Relaxed structures from a DFT study of Cd on Al's site at the threading edge (a-type) dislocation in AlN (P63mc)

They can include metastable forms and reference structures, such as a clean host or a free molecule. Learned potentials proposed many of the starting structures, and made any amorphous part.

The defect in the dipole's cell (Al339CdN340, charge -2, net moment 1 μB), relaxed in r2SCAN:
680
Lattice="26.4386 0 -0.0002 1.6211 26.9622 -0.0001 0 0 9.9566" pbc="T T T"
Al 21.216 19.388 0.008
Al 18.206 19.574 -0.001
Al 23.076 22.055 0.05
Al 19.992 22.168 0.001
N 15.006 8.857 1.841
N 12.151 9.106 1.815
N 25.343 16.221 1.838
N 1.803 16.356 1.849
N 26.728 18.955 1.769
N 24.018 19.07 1.757
N 27.297 21.889 1.832
N 25.25 0.147 1.901
N 2.101 0.233 1.9
N 21.99 0.204 1.903
N 5.4 0.366 1.899
N 18.669 0.4 1.902
N 8.715 0.523 1.898
N 15.346 0.609 1.903
N 12.04 0.711 1.906
N 0.422 2.819 1.897
N 23.649 2.827 1.897
N 3.665 2.904 1.897
N 20.418 2.922 1.898
N 6.942 3.039 1.899
N 17.122 3.113 1.899
N 10.276 3.231 1.889
N 13.751 3.361 1.904
N 1.979 5.514 1.892
N 22.124 5.541 1.893
N 25.271 5.487 1.892
N 5.134 5.623 1.89
N 18.957 5.678 1.896
N 8.294 5.793 1.876
N 15.744 5.92 1.897
N 12.559 6.423 1.88
N 23.791 8.208 1.883
N 26.834 8.187 1.883
N 3.438 8.262 1.883
N 20.779 8.325 1.883
N 6.454 8.42 1.88
N 17.83 8.531 1.878
N 9.416 8.6 1.87
N 1.877 10.924 1.873
N 25.332 10.891 1.873
N 22.364 10.99 1.876
N 4.835 11.081 1.877
N 19.444 11.202 1.88
N 7.766 11.285 1.876
N 16.559 11.462 1.871
N 10.623 11.595 1.861
N 13.638 11.665 1.855
N 23.864 13.63 1.862
N 26.817 13.577 1.857
N 3.308 13.735 1.868
N 20.962 13.871 1.877
N 6.221 13.962 1.877
N 18.058 14.111 1.879
N 9.125 14.202 1.874
N 12.113 14.314 1.872
N 15.119 14.289 1.874
N 22.467 16.516 1.87
N 4.682 16.629 1.872
N 7.608 16.842 1.878
N 19.567 16.772 1.881
N 16.616 16.94 1.883
N 10.594 16.972 1.88
N 13.611 17.006 1.881
N 3.056 19.284 1.868
N 21.168 19.416 1.886
N 5.992 19.469 1.878
N 9.017 19.61 1.885
N 18.19 19.586 1.888
N 12.083 19.682 1.887
N 15.151 19.676 1.888
N 4.039 22.004 1.897
N 23.162 21.985 1.861
N 7.262 22.171 1.893
N 19.998 22.156 1.901
N 10.465 22.301 1.894
N 13.642 22.348 1.895
N 16.812 22.302 1.898
N 25.229 24.42 1.909
N 2.165 24.54 1.905
N 5.474 24.674 1.898
N 21.842 24.67 1.905
N 8.765 24.832 1.897
N 18.539 24.861 1.902
N 12.04 24.973 1.9
N 15.277 24.99 1.901
Al 13.488 8.039 2.44
Al 25.347 17.998 2.405
Al 1.716 18.139 2.439
Cd 25.304 20.871 2.382
Al 2.453 21.02 2.439
Al 2.064 2.023 2.48
Al 22.018 2.012 2.477
Al 25.251 1.952 2.478
Al 5.335 2.154 2.481
Al 18.728 2.197 2.477
Al 8.633 2.299 2.49
Al 15.39 2.424 2.474
Al 12.031 2.546 2.478
Al 0.413 4.617 2.48
Al 23.684 4.625 2.48
Al 3.589 4.696 2.482
Al 20.505 4.722 2.478
Al 6.758 4.828 2.482
Al 17.279 4.91 2.472
Al 13.951 5.194 2.456
Al 1.94 7.309 2.482
Al 22.245 7.336 2.482
Al 25.305 7.281 2.481
Al 5.001 7.415 2.483
Al 19.222 7.47 2.483
Al 8.018 7.573 2.487
Al 16.267 7.685 2.48
Al 11.007 7.833 2.498
Al 23.821 9.998 2.479
Al 26.833 9.975 2.478
Al 3.401 10.052 2.479
Al 20.841 10.12 2.481
Al 6.367 10.211 2.479
Al 17.913 10.33 2.478
Al 9.306 10.412 2.469
Al 15.032 10.612 2.473
Al 12.148 10.783 2.474
Al 1.88 12.704 2.473
Al 25.329 12.671 2.471
Al 22.355 12.776 2.476
Al 4.825 12.872 2.476
Al 19.442 13 2.479
Al 7.747 13.083 2.475
Al 16.539 13.239 2.479
Al 10.643 13.344 2.48
Al 13.612 13.406 2.481
Al 26.821 15.345 2.457
Al 23.842 15.406 2.464
Al 3.305 15.519 2.469
Al 20.955 15.668 2.477
Al 6.204 15.761 2.475
Al 18.048 15.899 2.482
Al 9.131 15.976 2.481
Al 12.11 16.081 2.482
Al 15.099 16.057 2.484
Al 22.558 18.319 2.465
Al 4.573 18.425 2.471
Al 7.537 18.627 2.478
Al 19.638 18.565 2.482
Al 16.65 18.723 2.484
Al 10.565 18.753 2.48
Al 13.614 18.786 2.482
Al 5.698 21.237 2.467
Al 21.562 21.175 2.463
Al 8.895 21.391 2.475
Al 18.366 21.366 2.478
Al 12.062 21.468 2.478
Al 15.212 21.461 2.48
Al 26.985 23.598 2.458
Al 23.472 23.707 2.465
Al 3.858 23.779 2.468
Al 20.144 23.943 2.475
Al 7.157 23.951 2.475
Al 10.429 24.091 2.476
Al 13.658 24.142 2.478
Al 16.877 24.095 2.478
Al 2.101 26.32 2.478
Al 25.236 26.252 2.473
Al 5.403 26.457 2.478
Al 21.91 26.456 2.478
Al 8.712 26.617 2.48
Al 18.586 26.661 2.476
Al 12.031 26.778 2.477
Al 15.292 26.8 2.476
Al 9.785 4.891 2.554
N 9.883 4.997 4.332
N 13.543 8.023 4.295
N 15.036 10.6 4.347
N 12.153 10.76 4.33
N 26.828 15.309 4.331
N 23.819 15.37 4.341
N 25.322 17.911 4.279
N 1.711 18.118 4.32
N 2.059 2.038 4.387
N 22.017 2.03 4.388
N 25.251 1.969 4.387
N 5.328 2.176 4.385
N 18.734 2.215 4.387
N 8.636 2.338 4.395
N 15.399 2.445 4.392
N 12.036 2.58 4.4
N 0.411 4.625 4.381
N 23.687 4.632 4.381
N 3.58 4.704 4.379
N 20.514 4.729 4.381
N 6.748 4.84 4.371
N 17.302 4.915 4.377
N 13.996 5.191 4.369
N 1.936 7.305 4.373
N 22.251 7.329 4.373
N 25.306 7.277 4.373
N 4.99 7.408 4.37
N 19.24 7.456 4.369
N 7.993 7.561 4.361
N 10.975 7.737 4.364
N 16.305 7.66 4.361
N 3.404 10.038 4.366
N 23.816 9.984 4.366
N 26.833 9.963 4.365
N 20.834 10.102 4.368
N 6.368 10.198 4.366
N 17.909 10.311 4.368
N 9.308 10.39 4.361
N 1.889 12.684 4.356
N 25.323 12.65 4.355
N 22.337 12.753 4.362
N 4.836 12.855 4.363
N 19.429 12.983 4.37
N 7.76 13.065 4.367
N 16.528 13.224 4.364
N 10.655 13.327 4.356
N 13.608 13.391 4.355
N 3.312 15.502 4.353
N 6.215 15.741 4.367
N 20.95 15.66 4.368
N 18.039 15.884 4.371
N 9.141 15.963 4.367
N 15.094 16.046 4.368
N 12.113 16.072 4.367
N 22.583 18.336 4.365
N 4.567 18.406 4.362
N 7.537 18.619 4.373
N 19.648 18.555 4.376
N 10.567 18.749 4.375
N 16.653 18.717 4.378
N 13.616 18.783 4.377
N 2.423 21.02 4.391
N 5.686 21.245 4.385
N 21.578 21.19 4.385
N 8.893 21.401 4.384
N 18.376 21.373 4.389
N 12.064 21.476 4.384
N 15.217 21.467 4.385
N 26.924 23.608 4.396
N 23.488 23.728 4.388
N 3.849 23.803 4.387
N 7.156 23.974 4.387
N 20.145 23.964 4.393
N 10.433 24.111 4.388
N 16.878 24.111 4.391
N 13.66 24.157 4.388
N 2.09 26.33 4.394
N 25.229 26.277 4.393
N 5.4 26.483 4.388
N 21.911 26.477 4.391
N 8.713 26.646 4.39
N 18.586 26.683 4.392
N 12.034 26.804 4.392
N 15.292 26.821 4.393
N 25.501 20.649 4.768
Al 15.771 5.922 4.947
Al 12.655 6.497 4.948
Al 12.156 9.038 4.949
Al 25.343 16.214 4.925
Al 1.782 16.362 4.947
Al 26.643 18.974 4.937
Al 2.095 0.244 4.967
Al 21.989 0.226 4.965
Al 25.251 0.162 4.965
Al 5.398 0.395 4.968
Al 18.67 0.423 4.966
Al 8.716 0.568 4.973
Al 15.344 0.637 4.964
Al 12.038 0.746 4.965
Al 0.425 2.833 4.965
Al 23.651 2.84 4.965
Al 3.663 2.921 4.965
Al 20.419 2.941 4.963
Al 6.937 3.071 4.963
Al 17.127 3.136 4.96
Al 10.267 3.327 4.97
Al 13.76 3.395 4.958
Al 1.98 5.521 4.965
Al 22.13 5.546 4.964
Al 25.274 5.493 4.966
Al 5.135 5.627 4.964
Al 18.967 5.682 4.957
Al 8.313 5.792 4.955
Al 23.792 8.204 4.968
Al 26.836 8.185 4.967
Al 3.442 8.257 4.967
Al 20.78 8.316 4.968
Al 6.455 8.408 4.968
Al 17.833 8.512 4.967
Al 9.424 8.566 4.971
Al 15.002 8.832 4.956
Al 1.884 10.916 4.966
Al 25.331 10.884 4.966
Al 22.356 10.978 4.968
Al 4.845 11.068 4.967
Al 19.433 11.185 4.968
Al 7.779 11.259 4.966
Al 16.545 11.441 4.965
Al 10.637 11.556 4.964
Al 13.627 11.632 4.963
Al 23.856 13.621 4.963
Al 26.82 13.569 4.959
Al 3.313 13.727 4.962
Al 6.231 13.942 4.965
Al 20.956 13.862 4.966
Al 18.046 14.091 4.97
Al 9.14 14.176 4.968
Al 12.114 14.294 4.967
Al 15.107 14.267 4.969
Al 22.494 16.528 4.957
Al 4.676 16.613 4.962
Al 7.61 16.825 4.97
Al 19.571 16.757 4.973
Al 16.613 16.925 4.974
Al 10.595 16.959 4.971
Al 13.61 16.995 4.972
Al 24.164 19.129 5.019
Al 2.994 19.257 4.955
Al 21.217 19.4 4.976
Al 5.963 19.458 4.971
Al 9.007 19.606 4.973
Al 18.209 19.575 4.979
Al 12.081 19.681 4.973
Al 15.156 19.671 4.975
Al 27.075 21.791 5.007
Al 3.991 22.008 4.96
Al 7.246 22.184 4.969
Al 20.014 22.168 4.978
Al 10.461 22.314 4.97
Al 16.819 22.31 4.973
Al 13.643 22.359 4.971
Al 25.233 24.446 4.965
Al 2.135 24.516 4.965
Al 5.463 24.692 4.968
Al 21.846 24.683 4.977
Al 8.763 24.859 4.97
Al 18.539 24.882 4.97
Al 12.041 24.999 4.969
Al 15.276 25.011 4.969
Al 23.162 22.019 5.081
N 12.749 6.418 6.833
N 14.999 8.858 6.825
N 12.104 9.052 6.807
N 16.557 11.463 6.849
N 10.618 11.591 6.839
N 13.627 11.649 6.835
N 23.865 13.629 6.839
N 26.818 13.572 6.834
N 3.305 13.739 6.846
N 25.348 16.198 6.785
N 1.792 16.363 6.822
N 22.493 16.542 6.843
N 26.714 18.963 6.795
N 3.05 19.282 6.834
N 25.248 0.141 6.88
N 2.093 0.219 6.879
N 21.991 0.204 6.881
N 5.398 0.364 6.877
N 18.671 0.398 6.879
N 8.721 0.55 6.882
N 15.349 0.608 6.881
N 12.038 0.725 6.885
N 0.421 2.816 6.875
N 23.65 2.826 6.875
N 3.659 2.898 6.876
N 20.421 2.921 6.877
N 6.931 3.038 6.878
N 17.131 3.109 6.878
N 10.285 3.305 6.884
N 13.772 3.361 6.885
N 1.972 5.512 6.87
N 22.128 5.54 6.871
N 25.27 5.486 6.87
N 5.115 5.618 6.87
N 18.97 5.676 6.873
N 8.22 5.787 6.853
N 15.795 5.907 6.875
N 23.791 8.208 6.861
N 26.832 8.186 6.861
N 3.431 8.261 6.861
N 20.779 8.326 6.861
N 6.435 8.424 6.86
N 17.831 8.534 6.856
N 9.379 8.631 6.851
N 1.876 10.923 6.851
N 25.331 10.89 6.85
N 22.364 10.991 6.854
N 4.831 11.085 6.856
N 19.445 11.206 6.858
N 7.76 11.293 6.856
N 20.968 13.882 6.856
N 6.218 13.966 6.855
N 18.06 14.113 6.857
N 9.126 14.202 6.853
N 12.112 14.311 6.851
N 15.116 14.283 6.853
N 4.677 16.632 6.851
N 7.607 16.843 6.857
N 19.574 16.776 6.86
N 16.618 16.939 6.861
N 10.594 16.972 6.859
N 13.612 17.005 6.86
N 24.118 19.172 6.877
N 21.186 19.423 6.853
N 5.99 19.471 6.856
N 9.017 19.611 6.863
N 18.198 19.585 6.867
N 12.083 19.683 6.866
N 15.153 19.675 6.867
N 27.175 21.786 6.907
N 4.031 22.004 6.864
N 23.149 21.983 6.883
N 7.262 22.173 6.87
N 19.99 22.157 6.877
N 10.465 22.303 6.872
N 16.809 22.303 6.875
N 13.641 22.35 6.874
N 25.221 24.418 6.886
N 2.141 24.499 6.879
N 5.471 24.67 6.876
N 21.841 24.673 6.884
N 8.767 24.839 6.876
N 18.538 24.861 6.88
N 12.039 24.98 6.878
N 15.275 24.994 6.88
Al 25.695 20.495 7.303
Al 14.017 5.193 7.448
Al 10.941 7.68 7.437
Al 13.479 8.034 7.439
Al 12.133 10.747 7.441
Al 25.329 12.668 7.449
Al 26.823 15.333 7.437
Al 23.845 15.399 7.442
Al 3.3 15.522 7.447
Al 25.352 17.911 7.415
Al 1.737 18.131 7.429
Al 22.585 18.353 7.438
Al 2.483 21.011 7.432
Al 5.699 21.24 7.444
Al 21.558 21.186 7.436
Al 23.47 23.694 7.447
Al 3.855 23.775 7.45
Al 25.252 1.948 7.456
Al 2.059 2.014 7.458
Al 22.019 2.011 7.456
Al 5.333 2.152 7.459
Al 18.732 2.194 7.455
Al 8.653 2.354 7.462
Al 15.397 2.421 7.452
Al 12.027 2.572 7.452
Al 0.41 4.614 7.459
Al 23.686 4.624 7.458
Al 3.58 4.691 7.46
Al 20.511 4.721 7.458
Al 6.745 4.825 7.465
Al 17.301 4.905 7.456
Al 9.89 5.093 7.522
Al 1.937 7.307 7.46
Al 22.245 7.336 7.461
Al 25.304 7.28 7.459
Al 4.993 7.411 7.46
Al 19.223 7.47 7.461
Al 8.006 7.567 7.454
Al 16.268 7.682 7.454
Al 23.821 9.997 7.457
Al 26.833 9.974 7.456
Al 3.4 10.051 7.457
Al 20.841 10.121 7.459
Al 6.365 10.213 7.456
Al 17.913 10.332 7.456
Al 9.299 10.41 7.451
Al 15.031 10.61 7.452
Al 1.881 12.701 7.451
Al 22.356 12.776 7.454
Al 4.824 12.874 7.454
Al 19.446 13.006 7.456
Al 7.744 13.087 7.454
Al 16.54 13.24 7.458
Al 10.643 13.339 7.458
Al 13.607 13.396 7.458
Al 20.971 15.684 7.453
Al 6.202 15.763 7.454
Al 18.054 15.901 7.46
Al 9.131 15.976 7.459
Al 12.11 16.079 7.46
Al 15.1 16.054 7.461
Al 4.573 18.427 7.451
Al 7.537 18.628 7.456
Al 19.653 18.569 7.461
Al 16.654 18.722 7.461
Al 10.565 18.753 7.459
Al 13.616 18.785 7.46
Al 8.895 21.393 7.452
Al 18.363 21.368 7.454
Al 12.062 21.469 7.456
Al 15.211 21.462 7.457
Al 26.941 23.577 7.454
Al 20.145 23.943 7.45
Al 7.159 23.954 7.453
Al 10.43 24.095 7.455
Al 13.656 24.145 7.456
Al 16.876 24.097 7.455
Al 25.232 26.248 7.452
Al 2.091 26.298 7.454
Al 5.402 26.454 7.456
Al 21.91 26.456 7.453
Al 8.717 26.63 7.457
Al 18.587 26.66 7.454
Al 12.029 26.79 7.455
Al 15.29 26.806 7.453
N 4.991 7.407 9.35
N 19.24 7.455 9.347
N 7.996 7.557 9.34
N 16.306 7.66 9.336
N 13.543 8.011 9.301
N 3.405 10.037 9.344
N 23.816 9.982 9.345
N 26.833 9.962 9.344
N 20.833 10.101 9.346
N 6.369 10.197 9.344
N 17.909 10.31 9.346
N 9.31 10.387 9.348
N 15.036 10.6 9.326
N 12.154 10.766 9.298
N 25.324 12.647 9.333
N 1.891 12.68 9.334
N 22.335 12.749 9.339
N 4.837 12.854 9.341
N 19.428 12.981 9.347
N 7.76 13.064 9.347
N 16.528 13.224 9.343
N 10.655 13.328 9.335
N 13.609 13.393 9.331
N 26.83 15.299 9.312
N 23.82 15.36 9.321
N 3.312 15.5 9.329
N 6.215 15.74 9.345
N 20.948 15.655 9.342
N 18.039 15.883 9.349
N 9.141 15.963 9.345
N 15.094 16.046 9.346
N 12.113 16.072 9.345
N 25.342 17.847 9.253
N 1.732 18.106 9.287
N 22.551 18.31 9.309
N 4.572 18.405 9.341
N 25.666 20.572 9.294
N 2.059 2.038 9.364
N 22.016 2.032 9.366
N 25.252 1.968 9.366
N 5.328 2.176 9.365
N 18.732 2.219 9.366
N 8.634 2.333 9.367
N 15.397 2.445 9.372
N 12.035 2.574 9.376
N 0.411 4.625 9.36
N 23.687 4.632 9.36
N 3.579 4.704 9.359
N 20.513 4.73 9.361
N 6.749 4.839 9.362
N 17.297 4.917 9.364
N 9.898 4.994 9.355
N 13.98 5.196 9.373
N 1.937 7.305 9.351
N 22.251 7.328 9.351
N 25.306 7.277 9.351
N 10.988 7.733 9.352
N 7.539 18.619 9.351
N 19.644 18.555 9.355
N 10.567 18.749 9.353
N 16.651 18.716 9.355
N 13.616 18.783 9.354
N 2.476 21.012 9.351
N 5.695 21.247 9.361
N 21.539 21.181 9.363
N 8.895 21.401 9.362
N 18.365 21.373 9.366
N 12.064 21.476 9.362
N 15.214 21.467 9.363
N 26.924 23.622 9.365
N 3.851 23.802 9.366
N 23.474 23.751 9.369
N 7.157 23.974 9.364
N 20.142 23.964 9.372
N 10.433 24.111 9.367
N 16.877 24.111 9.368
N 13.66 24.157 9.366
N 2.091 26.328 9.367
N 25.228 26.278 9.373
N 5.401 26.483 9.366
N 21.907 26.487 9.369
N 8.712 26.644 9.367
N 18.585 26.685 9.37
N 12.035 26.802 9.371
N 15.293 26.82 9.37
Al 2.094 0.244 9.944
Al 21.989 0.228 9.943
Al 25.253 0.162 9.942
Al 5.399 0.395 9.945
Al 18.666 0.428 9.945
Al 8.713 0.564 9.94
Al 15.342 0.638 9.942
Al 12.039 0.743 9.939
Al 0.425 2.833 9.944
Al 23.651 2.84 9.943
Al 3.664 2.921 9.942
Al 20.418 2.941 9.941
Al 6.942 3.067 9.935
Al 17.123 3.138 9.938
Al 10.258 3.31 9.916
Al 13.75 3.393 9.931
Al 1.98 5.521 9.944
Al 22.129 5.546 9.942
Al 25.274 5.492 9.944
Al 5.136 5.627 9.939
Al 18.964 5.683 9.937
Al 8.327 5.785 9.913
Al 15.754 5.928 9.923
Al 12.564 6.501 9.895
Al 23.792 8.203 9.946
Al 26.837 8.184 9.945
Al 3.443 8.256 9.945
Al 20.779 8.315 9.946
Al 6.46 8.406 9.94
Al 17.832 8.511 9.943
Al 9.438 8.555 9.926
Al 15.005 8.832 9.929
Al 12.161 9.048 9.907
Al 1.885 10.913 9.945
Al 25.331 10.882 9.945
Al 22.355 10.976 9.947
Al 4.846 11.067 9.943
Al 19.433 11.184 9.945
Al 7.779 11.258 9.941
Al 16.545 11.441 9.943
Al 10.641 11.558 9.939
Al 13.627 11.635 9.937
Al 23.854 13.613 9.943
Al 26.822 13.562 9.94
Al 3.314 13.726 9.94
Al 6.232 13.941 9.943
Al 20.954 13.86 9.943
Al 18.046 14.091 9.948
Al 9.14 14.177 9.946
Al 12.114 14.295 9.944
Al 15.107 14.268 9.946
Al 25.345 16.185 9.942
Al 1.784 16.36 9.932
Al 22.49 16.519 9.938
Al 4.676 16.612 9.941
Al 7.61 16.825 9.948
Al 19.57 16.755 9.949
Al 10.595 16.959 9.949
Al 13.61 16.995 9.95
Al 26.652 18.952 9.911
Al 24.153 19.07 9.896
Al 2.999 19.253 9.946
Al 5.966 19.458 9.95
Al 27.123 21.772 9.921
Al 4.005 22.007 9.95
Al 7.25 22.184 9.948
Al 10.462 22.314 9.949
Al 13.642 22.359 9.95
Al 25.238 24.446 9.945
Al 2.135 24.517 9.949
Al 5.464 24.693 9.946
Al 8.762 24.859 9.947
Al 18.536 24.884 9.948
Al 12.042 24.997 9.946
Al 15.275 25.011 9.946
Al 16.613 16.925 9.952
Al 9.008 19.606 9.951
Al 12.081 19.681 9.951
Al 15.155 19.671 9.953
Al 16.813 22.311 9.951
Al 21.836 24.701 9.953
